Simulation summary

Compound  Space group  Case  Theory  Remark  Result
WMoO₅  I4mm, No. 107  -  PET-MAD-S 1.6 (machine-learned potential)  -  volume 17.6 Å³ per atom
CrTaN₂  Cm, No. 8  lattice fixed to that of CrMoN₂  HSE03  -  computed band gap 0.00 eV
CoSBr  Pmmn, No. 59  lattice fixed to that of RhSBr  rev-vdW-DF2  -  density of states at the Fermi level 0.346 states/eV per atom
CoCu  P3m1, No. 156  -  PBE  -  density of states within about 0.2 eV of the Fermi level 0.699 states/eV per atom; spin polarisation near the Fermi level -52.72 %; largest spin moment on one atom 1.646 μB
TaNbV2O10  Pm  -  r2SCAN  doubtful: it includes the strain energy of another functional's geometry  energy of formation -2.66 eV per atom
Sc₂InGaO₆  R3, No. 146  +1.5% axial strain in the [11̄00] direction  r2SCAN  doubtful  hole mass (harmonic mean over directions) 2.005 m_e
HoCrSi₂O₇  Cmme, No. 67  -  PBE+U  -  volume 10.8 Å³ per atom
Sr₂TiRuO₆  I4/m, No. 87  -  MACE-MPA-0 (machine-learned potential)  without LO-TO splitting  top optical phonon 697 cm⁻¹